DFT results

PET-OMAD-S (machine-learned potential) gives Cu4Ge2Se3S3 in Pmm2 (1 + 1 superlattice) a Hill shear modulus of 26.40 GPa, a VRH Young's modulus of 70.81 GPa, a Poisson's ratio from the Hill-averaged bulk and shear moduli of 0.341, a longitudinal sound velocity v$_l$ (polycrystalline) of 4.588 km s⁻¹, a polycrystalline shear wave velocity of 2.252 km s⁻¹ and a Debye temperature from elastic constants of 279.9 K. PET-OMAD-S (machine-learned potential) predicts that Hf$_2$CuPd in #99 (superlattice with 1/1 periodicity) has a Hill shear modulus of 57.07 GPa, a VRH Young's modulus of 150.0 GPa, a maximum zone-centre phonon frequency ω$_{max}$ of the modelled cell of 168.2 cm^-1, a Poisson's ratio from the Hill-averaged bulk and shear moduli of 0.314, a longitudinal sound velocity v$_l$ (polycrystalline) of 4.047 km s⁻¹ and a polycrystalline shear wave velocity of 2.107 km s⁻¹. PET-MAD-S 1.6 (machine-learned potential) predicts that La$_2$AuZnSiGe in #187 (superlattice with 1/1 periodicity) has a Hill shear modulus of 40.13 GPa, a VRH Young's modulus of 101.3 GPa, an elastic modulus C$_{11}$ of 137.3 GPa, an elastic modulus C$_{12}$ of 50.35 GPa, an elastic modulus C$_{13}$ of 43.87 GPa and an elastic modulus C$_{33}$ of 99.05 GPa. SevenNet-l3i5 (machine-learned potential) predicts that Fe2CuCo2NiCdGa in Pmm2 (1 + 1 superlattice) has a Hill shear modulus of 48.28 GPa, a VRH Young's modulus of 131.0 GPa, a maximum zone-centre phonon frequency ω$_{max}$ of the modelled cell of 251.8 cm^-1, a Poisson's ratio from the Hill-averaged bulk and shear moduli of 0.357, a longitudinal sound velocity v$_l$ (polycrystalline) of 4.983 km s⁻¹ and a polycrystalline shear wave velocity of 2.350 km s⁻¹. PET-OMat-S (machine-learned potential) gives PtMn$_2$Ni$_2$ in #83 (superlattice with 1/1 periodicity) a Hill shear modulus of 67.98 GPa, a VRH Young's modulus of 177.4 GPa, a Poisson's ratio from the Hill-averaged bulk and shear moduli of 0.305, a longitudinal sound velocity v$_l$ (polycrystalline) of 4.724 km s⁻¹, a polycrystalline shear wave velocity of 2.504 km s⁻¹ and a Debye temperature from elastic constants of 354.9 K. PET-OMAD-S (machine-learned potential) predicts that IrSiP in #31 has a Hill shear modulus of 121.4 GPa, a VRH Young's modulus of 300.9 GPa, a maximum zone-centre phonon frequency ω$_{max}$ of the modelled cell of 520.4 cm^-1, a Poisson's ratio from the Hill-averaged bulk and shear moduli of 0.239, a longitudinal sound velocity v$_l$ (polycrystalline) of 6.160 km s⁻¹ and a polycrystalline shear wave velocity of 3.606 km s⁻¹. GAM predicts that ordered Sc$_{0.5}$In$_{0.25}$Al$_{0.25}$N in #6 has a Hill shear modulus of 62.08 GPa, a VRH Young's modulus of 161.3 GPa, a median of the optical transition energies of 5.656 eV, a Poisson's ratio from the Hill-averaged bulk and shear moduli of 0.299, a longitudinal sound velocity v$_l$ (polycrystalline) of 7.119 km s⁻¹ and a polycrystalline shear wave velocity of 3.813 km s⁻¹. PET-OMat-S (machine-learned potential) gives ordered Sn$_{0.5}$Ge$_{0.5}$O$_2$ in #113 (superlattice with 2/2 periodicity) a Hill shear modulus of 81.08 GPa, a VRH Young's modulus of 211.3 GPa, a Poisson's ratio from the Hill-averaged bulk and shear moduli of 0.303, a longitudinal sound velocity v$_l$ (polycrystalline) of 6.734 km s⁻¹, a polycrystalline shear wave velocity of 3.578 km s⁻¹ and a Debye temperature from elastic constants of 532.7 K.